DFT results

Ti on B's site in cubic BAs in F-43m (neutral, 1 unpaired electron, Ti relaxed off the site, like an interstitial beside a vacancy) was studied in GGA-PBEsol (remark: its small supercell probably lowers the symmetry; rough, as its electronic state depends on the k-points; sensitive to a small gap between the defect's levels), where its stretching constant k(Ti–B) for the nearest B among atoms neighboring Ti or its starting site equals 7.3 eV/Å², its k_stretch(Ti–B) for the 2nd nearest B neighbouring Ti or its starting site equals 6.0 eV/Å², its radial force constant for the 3rd shortest Ti–B contact (counting B atoms neighbouring Ti or its unrelaxed site) equals 6.9 eV/Å², its stretching constant k(Ti–As) for the nearest As among atoms neighboring Ti or its starting site equals 10.0 eV/Å², its k_stretch(Ti–As) for the 2nd nearest As neighbouring Ti or its starting site equals 8.3 eV/Å² and its radial force constant for the 3rd shortest Ti–As contact (counting As atoms neighbouring Ti or its unrelaxed site) equals 7.8 eV/Å².